Simulation summary

Compound; Space group; Case; Functional; Volume [Å^3/atom]
ZnCdAlGa3O8; P-1; -; DFT-PBEsol; 10.6
LiNbO3-type ZnTiO₃; -; -; DFT-PBEsol; 10.2
Mo₂Co₃Ag; P6̄m2, hexagonal; -; MACE-MPA-0 (machine-learned potential); 13.6
RhAsSe; P2₁3, cubic; -; SevenNet-l3i5+D3(BJ) (machine-learned potential); 17.6
Na₄RaP₂; R3̄m, rhombohedral; -; DFT-r2SCAN; 26.3
Sr₂AlO₃H; I4mm, tetragonal; -; r2SCAN+rVV10; 12.8
CaZnGeS₄; I4̄, tetragonal; -; vdW-DF-cx; 21.8
Ti₅Ru; Cmmm, orthorhombic; +2% uniaxial deformation along [100]; r2SCAN+SOC; 16.4
CoNi; R-3m; -; optB86b-vdW; 10.6
ZrRh₃B; Pm3̄m, cubic; -; DFT-PBEsol; 13.7
CaPdRuSi₂; I4̄m2, tetragonal; -; HISS; 16.6
La₄RuZn; Cmmm, orthorhombic; -; vdW-DF; 37.1
Be2Cl3I; Cm; -; DFT (LDA); 24.1
YHfN; P-6m2; -; DFT-PBEsol; 17.1
TaMoAs2; Imm2; -; DFT-PBEsol; 16.4
InGaAlSb₃; Cm, monoclinic; -; MACE-MPA-0 (machine-learned potential); 31.8